spinel CuRh$_{2}$S$_{4}$ | r2SCAN (remark: doubtful: the average over energy may be far from the value at the Fermi level itself, and can even change the other way) | density of electronic states g(E) within roughly 0.4 eV on either side of the Fermi level 0.495 states/eV per atom
WCr2PtC (P4/mmm), on the lattice of WCr2PtN | LDA | density of electronic states g(E) within roughly 0.4 eV on either side of the Fermi level 1.054 states/eV per atom | highest spin moment of any atom 0.482 μB
NbSe$_{2}$ (P6$_{3}$mc, no. 186), +1% axial strain in the [11$\bar{2}$0] direction | GFN1-xTB (tight binding) | density of electronic states g(E) within roughly 0.4 eV on either side of the Fermi level 1.122 states/eV per atom | energy difference ΔE with respect to the unstrained lattice 0.431 meV/atom | uniaxial normal stress (compression negative) 0.625 GPa
B$_{7}$As$_{3}$Bi$_{4}$ (R3m, no. 160) | r2SCAN | density of electronic states g(E) within roughly 0.4 eV on either side of the Fermi level 0.032 states/eV per atom